First-principles data

lithium platinate [No. 12], (010) facet, t_film = 9.0 Å
functional: HISS
remark: doubtful: it includes the strain energy of another functional's geometry
surface energy γ: 3.79 J m⁻²

Sc2NiPtSe7 [Imma]
functional: DFT (PBEsol)
average volume per atom: 20.7 Å^3/atom

Sc8SiAs3Te4 [No. 166], S-for-Te substitution (S_Te) (site 1 of 2), site fraction 1/8
functional: r2SCAN meta-GGA
DOS within ~0.4 eV of EF: 0.389 states/eV per atom

Au2In2SnSb [No. 115], Bi-for-Sb substitution (Bi_Sb), site fraction 1/4
functional: DFT-LDA
DOS within ~0.4 eV of EF: 0.413 states/eV per atom

Cd4Zn4Se7Te [No. 25], neutral Zn self-interstitial (Zn_i), 32-atom supercell, referenced to the pure elements
functional: r2SCAN meta-GGA
defect formation energy: 2.50 eV

CaTcF6 [No. 225], neutral missing Tc atom (V_Tc), 32 atoms/cell
functional: DFT (PBEsol)
remark: doubtful: the average over energy may be far from the value at the Fermi level itself, and can even change the other way
DOS within ~0.4 eV of EF: 1.338 states/eV per atom

Ta10Ge7 [No. 162], Zn-for-Ge substitution (Zn_Ge) (6-fold site), site fraction 1/14
functional: HSE06 hybrid DFT
DOS within ~0.4 eV of EF: 0.372 states/eV per atom

Gd2CuPtAl8Ge4 [C2/m]
functional: r2SCAN meta-GGA
ΔHf: -0.58 eV per atom

Fr2SnI4, (100) film, thickness ≈ 9 Å, indices referred to the ordered cell
functional: r2SCAN meta-GGA
electron affinity: 3.34 eV

Pd4Zn2GaSn [No. 123], neutral Sn-on-Pd antisite defect (Sn_Pd), 32-atom supercell, referenced to the pure elements
functional: r²SCAN+SOC
defect formation energy: 2.44 eV

Na2CuAs [No. 63], neutral missing Na atom (V_Na), 32 atoms/cell
functional: DFT (PBEsol)
calculated max. energy gap near EF: 0.567 eV
calculated electronic gap between occupied and empty levels: 0.000 eV

Fe3Co3Ni [R3m], (11-20) surface, 6.2 Å film
functional: DFT (PBEsol)
magnetization M: 2.00 μB per atom